Computed values

compound & symmetry & functional & remark & formation energy [eV atom⁻¹] \\
\hline
Mg2ScWSO5 & P1 & GGA-PBEsol & - & -2.37 \\
hexagonal BaPt5 & P6/mmm, no. 191 & RPA@r2SCAN & - & -0.50 \\
cubic VIr & Pm-3m, no. 221 & TM & - & -0.22 \\
orthorhombic Ba3SrZnAu & Pmm2, no. 25 & MACE-MPA-0 (machine-learned potential) & - & -0.25 \\
ScGaSe2O6F2 & Pm & GGA-PBEsol & - & -1.88 \\
HfMoB2 & Amm2 & HSE & - & -0.79 \\
orthorhombic WRh3Al4 & Pmmm, no. 47 & SevenNet-l3i5 (machine-learned potential) & - & -0.76 \\
trigonal ordered Cd1.5Hg0.5BeTe3 & P3m1, no. 156 & SevenNet-0+D3(BJ) (machine-learned potential) & - & -0.24 \\
HfZrSnS6 & Cm & SevenNet-l3i5+D3(BJ) (machine-learned potential) & - & -1.28 \\
W3Fe & Cmmm & GGA-PBEsol & - & 0.09 \\
Sr2LiO2Br & R-3m & r²SCAN & - & -2.55 \\
Cs4H4TeSSe2 & Cm & optB88-vdW & doubtful: it relaxed to a cell whose proportions differ from the given one's by over 8% & -0.77 \\
Ga2GeTe & I-42d & LAK & doubtful: it includes the strain energy of another functional's geometry & -0.25 \\
inverse perovskite Sr3SnO & - & LDA & - & -1.73 \\
LiNbPtCd & F-43m & GGA-PBEsol & - & -0.34 \\
tetragonal ZrTi2Ga4 & I4/mmm, no. 139 & LDA & doubtful: it includes the strain energy of another functional's geometry & -0.59 \\